DFT results

monoclinic Zr2TiNi3PdAs4 (Pm, monoclinic) by r2SCAN => Drude plasma frequency 1.02 eV, RMS Fermi velocity 1.96 ×10⁵ m/s, ρ0λ product 103 ×10⁻¹⁶ Ω m², ωp,min 0.86 eV, max. plasma freq. 1.10 eV, ρλ product along the best axis 89.2 ×10⁻¹⁶ Ω m²
rhombohedral YScAsTe (R3m, rhombohedral) by r2SCAN+rVV10 => Y 4d partial density of states at the Fermi level per eV per Y atom 1.07, Sc 3d partial density of states at the Fermi level per eV per Sc atom 0.77, As 4s partial density of states at the Fermi level per eV per As atom 0.003, As 4p partial density of states at the Fermi level per eV per As atom 0.055, Te 5s partial density of states at the Fermi level per eV per Te atom 0.004, Te 5p partial density of states at the Fermi level per eV per Te atom 0.050
Y2ScCu (Pnma) by r2SCAN => imaginary part of the interband dielectric function at 3 eV 9.5, imaginary part of the interband dielectric function at 5 eV 4.8
Co2B2O5 (P-1) by HSE06 => calculated E_gap 4.52 eV
K3SbBr6 (P21/c) by r2SCAN+rVV10 => energy above hull (E_hull) 13 meV atom⁻¹, energy of cohesion 2.91 eV/atom, density ρ 3.45 g/cm3, SOC-corrected formation energy -1.460 eV/atom
monoclinic Na2PaTaN4 (P2/m, monoclinic) by HSE06 => calculated smallest valence-to-conduction band separation at the same k-point 2.59 eV, calculated energy gap including spin-orbit interaction 1.69 eV, calculated minimum direct band gap with spin-orbit coupling 2.61 eV
monoclinic La6Ru2In (C2/m, monoclinic) by r2SCAN => volume per atom 29.5 A^3/atom
monoclinic Cs2Sr2NpO6 (C2/m, monoclinic) by r2SCAN+U => Np local moment 1.08 μB